PBE+U predicts that Ga4CuGd (space group #63) has a maximum local spin moment of 6.920 Bohr magnetons.
r²SCAN gives Si3Ge5 (space group Cm) (+1% biaxial strain in the (001) plane) a distance from silicon to the furthest atom in its first coordination sphere of 2.437 Å and a perpendicular strain ε⊥ along the (001) normal of -0.558 %.
SevenNet-l3i5 (machine-learned potential) predicts that ZrN (zirconium mononitride) (space group #194) (-1% uniaxial deformation along [1-100]) (remark: without LO-TO splitting) has a highest optical phonon frequency at Γ of 739 cm-1.
r²SCAN gives Ni11Fe4Mn (space group #8) (+2.4% (010) biaxial strain) a density of states within about 0.4 eV of the Fermi energy of 0.738 states/eV per atom, a degree of spin polarisation around EF of -61.11 % and a maximum local spin moment of 3.534 Bohr magnetons.
LDA predicts that Mg4GeSiO8 (space group #156) (+3% biaxial strain parallel to (0001), zero out-of-plane strain) has a strain-induced change in total energy of 14.10 meV/atom and an average of the two in-plane principal stresses (tension taken as positive) of 6.715 GPa.
SevenNet-l3i5 (machine-learned potential) predicts that NbTaAl2O8 (space group #8) has a volume per atom of 12.2 Å³/atom.
r²SCAN+rVV10 predicts that TiCo (space group #221) has a magnetic moment of 0.45 Bohr magnetons per atom.
MACE-MPA-0 (machine-learned potential) predicts that NbZrPb2O6 (space group #99) (remark: without LO-TO splitting) has a highest optical phonon frequency at Γ of 712 cm-1.